Calculated properties

r²SCAN gives ZrTiZn4 (space group F-43m) a net magnetic moment μ of 0.42 μ_B/atom.